DFT results

antipolar orthorhombic Hf0.5Zr0.5O2 (Pbca) with 3.12% of the cations replaced by Sc and 1.56% of the anions by H, fully relaxed Zr16Hf15ScO63H supercell, one special quasi-random structure; r2SCAN+rVV10 (remark: not checked against measurements); shortest edge of the pseudocubic cell: 5.011 Å; middle edge of the pseudocubic cell: 5.068 Å; longest edge of the pseudocubic cell: 5.236 Å
tetragonal P42/nmc Hf0.75Zr0.25O2 with Mg substituting 6.25% of the cation sites and charge-compensating vacancies on 3.12% of the O sites, fully relaxed Hf23Zr7Mg2O62 supercell, one special quasi-random structure; LDA (remark: not checked against measurements; the tetragonal cell is distorted, and is tetragonal only on average); shortest edge of the pseudocubic cell: 5.020 Å; middle edge of the pseudocubic cell: 5.023 Å; longest edge of the pseudocubic cell: 5.081 Å
antipolar orthorhombic ZrO2 (Pbca) with 6.25% of the cations replaced by Al and 3.12% of the anions by H, fully relaxed Zr30Al2O62H2 supercell, one special quasi-random structure; r2SCAN+rVV10 (remark: not checked against measurements); shortest edge of the pseudocubic cell: 5.014 Å; middle edge of the pseudocubic cell: 5.046 Å; longest edge of the pseudocubic cell: 5.225 Å
antipolar orthorhombic Pbca HfO2 with a potassium cation fraction of 6.25% and a compensating oxygen-vacancy concentration of 4.69% of O sites, fully relaxed Hf30K2O61 supercell, one special quasi-random structure; PBEsol (remark: not checked against measurements); shortest edge of the pseudocubic cell: 4.984 Å; middle edge of the pseudocubic cell: 5.111 Å; longest edge of the pseudocubic cell: 5.235 Å
yttrium and vanadium co-doped HfO2, antipolar orthorhombic phase (Pbca), at 9.38% and 9.38% of cation sites, respectively, fully relaxed Hf26Y3V3O64 supercell, one special quasi-random structure; LDA (remark: not checked against measurements); shortest edge of the pseudocubic cell: 4.940 Å; middle edge of the pseudocubic cell: 5.000 Å; longest edge of the pseudocubic cell: 5.166 Å
Ti-substituted Pca2₁ ZrO2, 12.5% of cation sites, Zr28Ti4O64 SQS supercell, one configuration, matched to the polar phase's (001) plane at -2% biaxial strain, own lowest-energy orientation; r2SCAN (remark: not checked against measurements); shortest edge of the pseudocubic cell: 4.929 Å; middle edge of the pseudocubic cell: 5.189 Å; longest edge of the pseudocubic cell: 5.315 Å
antipolar orthorhombic (Pbca) ZrO2 with Sr on 6.25% of the cation sites and compensating vacancies on 3.12% of the O sites, clamped to the polar phase's (111) plane at 0% biaxial strain, in its own lowest orientation, one quasi-random Zr30Sr2O62 cell; r2SCAN+rVV10 (remark: not checked against measurements); shortest edge of the pseudocubic cell: 5.053 Å; middle edge of the pseudocubic cell: 5.170 Å; longest edge of the pseudocubic cell: 5.276 Å
(Sr, W)-codoped t-Hf0.5Zr0.5O2 (P42/nmc) with dopants on 6.25% and 6.25% of cation sites, respectively, fully relaxed Hf14Zr14Sr2W2O64 supercell, one special quasi-random structure; LDA (remark: not checked against measurements; the tetragonal cell is distorted, and is tetragonal only on average); shortest edge of the pseudocubic cell: 5.052 Å; middle edge of the pseudocubic cell: 5.082 Å; longest edge of the pseudocubic cell: 5.132 Å